First-principles data

crystal	symmetry	system	measured	theory	remark	result
Ga2STe2	Imm2	+0.75% (100) biaxial strain	-	TASK	-	directionally averaged hole effective mass (harmonic mean) 0.541 m_0
sodium carbide	P-6m2	-	-	PBEsol	-	theoretical band gap 0.00 eV
C16H4I4N4	P-1	-	-	r²SCAN+D3(BJ)-ATM	-	theoretical band gap 1.45 eV
copper germanium telluride	Imm2	-	Cu2GeTe3 (phase not stated): formation enthalpy = -92 kJ/mol (298 K, EMF)	r2SCAN	-	formation energy per atom -0.13 eV/atom
Hf3IrAu2Al3	P-62m	-	-	HSE06	-	theoretical band gap 0.00 eV
Ti5Al4	I4/mmm	-	-	r2SCAN	-	density of states within about 0.2 eV of the Fermi energy 0.502 states/eV per atom
Au4In3Sn2Sb	P3m1	-	-	r2SCAN	-	density of states within about 0.2 eV of the Fermi energy 0.332 states/eV per atom
Ti3Mn2Pd	P4/mmm	-	-	MACE-MPA-0 (machine-learned potential)	-	incompressibility 157 GPa
As2Se3S	Cm	-	-	r²SCAN+D3(BJ)	doubtful	effective mass of electrons 0.34 m_0
Ir3CuAl6	P3m1	-	-	r2SCAN	-	lattice constant a 4.164 Å; lattice parameter c 10.25 Å; theoretical density 8.655 g/cc; mean nearest-neighbour distance 2.490 Å; shortest center-to-vertex distance in the Al coordination polyhedron 2.435 Å; first-shell Al bond distance (max.) 3.161 Å
BaCuZn2	Cmcm	-	-	PET-OMat-S (machine-learned potential)	without LO-TO splitting	maximum zone-center phonon frequency (no LO-TO splitting) 185 cm^-1
NiMoSb2	P63/mmc	-	-	r2SCAN	-	incompressibility 135 GPa